Calculations on tricarbonyl(2,3-dimethylbutadiene)ruthenium adsorbed on a full inhibitor layer of acetic acid (bound by AcOH + OH* → C2H3O2* + H2O; 0.7 per nm²) on amorphous SiO2 with a methylated surface, used as a model of SiOCH, having 2.8 Si-CH3 and 1.4 OH per square nanometer (1.45 nm² periodic slab model) with transition-state theory on r2SCAN+rVV10 (remark: not checked against measurements; one patch of a glass that a learned potential made; the slab may have a lower form; with estimated vibrations) yield a base-10 logarithm of the rate constant for desorption of the intact molecule in s⁻¹ at 150 °C of 12.7.

With transition-state theory on optB88-vdW//r2SCAN+rVV10, we obtain for tetrakis(dimethylamido)hafnium adsorbed on a full inhibitor layer of 2,2,6,6-tetramethyl-3,5-heptanedione (enol) (bound by Hthd → C11H19O2* + ½ H2; 1.9 per nm²) on Ru(0001) (clean surface) (1.57 nm² periodic slab model) (remark: not checked against measurements; with estimated vibrations) a base-10 logarithm of the rate constant for desorption of the intact molecule in s⁻¹ at 150 °C of 10.0, a base-10 logarithm of the rate constant for desorption of the intact molecule in s⁻¹ at 250 °C of 11.8 and a base-10 logarithm of the rate constant for desorption of the intact molecule in s⁻¹ at 350 °C of 12.9.

Calculations on tricarbonyl(trimethylenemethane)ruthenium adsorbed on a full inhibitor layer of methanethiol (bound by MeSH → CH3S* + ½ H2; 6.1 per nm²) on Cu(111) (clean surface) (1.48 nm² periodic slab model) with transition-state theory on r2SCAN+rVV10 (remark: not checked against measurements; with estimated vibrations) yield a base-10 logarithm of the rate constant for desorption of the intact molecule in s⁻¹ at 150 °C of 12.9.

Calculations on H2 adsorbed on bare CoSi2(111), ending in a Si-Co-Si trilayer (1.10 nm² cell) with transition-state theory on optB88-vdW//r2SCAN+rVV10 (remark: not checked against measurements) yield a base-10 logarithm of the rate constant for desorption of the intact molecule in s⁻¹ at 150 °C of 11.0, a base-10 logarithm of the rate constant for desorption of the intact molecule in s⁻¹ at 250 °C of 11.0, a base-10 logarithm of the rate constant for desorption of the intact molecule in s⁻¹ at 350 °C of 11.0 and a base-10 logarithm of the rate constant for desorption of the intact molecule in s⁻¹ at 450 °C of 11.0.